{"compound": "ScMo2Al4", "space_group": "I4/mmm", "system": "(101) surface, 4.1 Å film", "method": "r2SCAN meta-GGA", "specific surface energy [J m⁻²]": 1.76}
{"compound": "calcium silicon nitride", "space_group": "I-42d", "system": "(110) surface plane, d_slab = 7.4 Å", "method": "HSE06 hybrid DFT", "specific surface energy [J m⁻²]": 1.53}
{"compound": "Pd4Ag3Ga", "space_group": "I4/mmm", "system": "(100) surface plane, d_slab = 4.2 Å", "method": "MACE-MPA-0 (machine-learned potential)", "specific surface energy [J m⁻²]": 0.97}
{"compound": "Zr5TiC6", "space_group": "C2/m", "system": "(100) surface plane, d_slab = 20.8 Å", "method": "HISS", "remark": "doubtful: it includes the strain energy of another functional's geometry", "specific surface energy [J m⁻²]": 1.67}